At the DFT (r2SCAN) level, monoclinic NiRh₂Sn₆ [P2₁/c] shows a number of electrons in occupied 5p states per Sn atom of 2.5 and a normalized first moment of the occupied Sn 5p projected density of states about EF of -3.55 eV.
At the DFT (r2SCAN) level, tetragonal BaAuZnGa₂ [I4̄m2] shows a number of electrons in occupied 5p states per Ba atom of 6.0, a normalized first moment of the occupied Ba 5p projected density of states about EF of -13.39 eV, a number of electrons in occupied 5d states per Au atom of 9.6, a normalized first moment of the occupied Au 5d projected density of states about EF of -4.77 eV, a number of electrons in occupied 3d states per Zn atom of 10 and a normalized first moment of the occupied Zn 3d projected density of states about EF of -7.36 eV.
According to DFT (r2SCAN), rhombohedral Na₂MgCdCl₆ [R3] has a number of electrons in occupied 4d states per Cd atom of 10, an occupied Cd 4d band centre relative to the VBM of -6.36 eV, a number of electrons in occupied 3p states per Cl atom of 5.7 and an occupied Cl 3p band centre relative to the VBM of -1.08 eV.
According to DFT (r2SCAN), tetragonal Cr₂Pu₃N₆ [I4/mmm] has a number of electrons in occupied 3d states per Cr atom of 4.3, a normalized first moment of the occupied Cr 3d projected density of states about EF of -3.23 eV, a number of electrons in occupied 6d states per Pu atom of 1.5, a normalized first moment of the occupied Pu 6d projected density of states about EF of -3.88 eV, a number of electrons in occupied 5f states per Pu atom of 5.1 and a normalized first moment of the occupied Pu 5f projected density of states about EF of -1.37 eV.
At the DFT (r2SCAN) level, Ba2BiVO6 [Cmc21] shows a number of electrons in occupied 5p states per Ba atom of 5.9, an occupied Ba 5p band centre relative to the VBM of -10.76 eV, a number of electrons in occupied 6s states per Bi atom of 1.7, an occupied Bi 6s band centre relative to the VBM of -8.14 eV, a number of electrons in occupied 6p states per Bi atom of 1.5 and an occupied Bi 6p band centre relative to the VBM of -2.87 eV.
According to DFT (r2SCAN), hexagonal La₃CoGaS₇ [P6₃] has a number of electrons in occupied 5d states per La atom of 1.7, a number of electrons in occupied 4f states per La atom of 0.2, an occupied La 4f band centre relative to the VBM of -1.69 eV, a number of electrons in occupied 3d states per Co atom of 7.4, an occupied Co 3d band centre relative to the VBM of -2.43 eV and a number of electrons in occupied 4s states per Ga atom of 0.9.
According to r2SCAN+U, monoclinic BaMgFeF₇ [P2₁/c] has a number of electrons in occupied 5p states per Ba atom of 6.0, an occupied Ba 5p band centre relative to the VBM of -8.67 eV, a number of electrons in occupied 3d states per Fe atom of 5.5, an occupied Fe 3d band centre relative to the VBM of -4.99 eV, a number of electrons in occupied 2p states per F atom of 5.8 and an occupied F 2p band centre relative to the VBM of -1.92 eV.
At the r2SCAN+rVV10 level, triclinic C₉H₈N₂O₆ [P1̄] shows a number of electrons in occupied 2p states per C atom of 2.5, an occupied C 2p band centre relative to the VBM of -5.32 eV, a number of electrons in occupied 1s states per H atom of 0.5, an occupied H 1s band centre relative to the VBM of -6.11 eV, a number of electrons in occupied 2p states per O atom of 4.5 and an occupied O 2p band centre relative to the VBM of -4.10 eV.
According to r2SCAN+rVV10, monoclinic C₈H₁₁N₉O₅ [P2₁/m] has a number of electrons in occupied 2p states per N atom of 3.0 and an occupied N 2p band centre relative to the VBM of -4.76 eV.
At the r2SCAN+rVV10 level, monoclinic In₂GeI₈ [C2/m] shows a number of electrons in occupied 5s states per In atom of 1.1, an occupied In 5s band centre relative to the VBM of -6.04 eV, a number of electrons in occupied 5p states per In atom of 1.6, a number of electrons in occupied 4s states per Ge atom of 2.0, an occupied Ge 4s band centre relative to the VBM of -6.37 eV and a number of electrons in occupied 4p states per Ge atom of 1.8.
At the DFT (r2SCAN) level, monoclinic Sr₈PdGe₂ [C2/m] shows a number of electrons in occupied 4d states per Pd atom of 9.7, a normalized first moment of the occupied Pd 4d projected density of states about EF of -2.64 eV, a number of electrons in occupied 4s states per Ge atom of 1.8, a normalized first moment of the occupied Ge 4s projected density of states about EF of -7.93 eV, a number of electrons in occupied 4p states per Ge atom of 4.4 and a normalized first moment of the occupied Ge 4p projected density of states about EF of -1.65 eV.
At the DFT (r2SCAN) level, monoclinic La₂MnScS₆ [P2₁/c] shows a number of electrons in occupied 3p states per S atom of 4.8 and an occupied S 3p band centre relative to the VBM of -2.47 eV.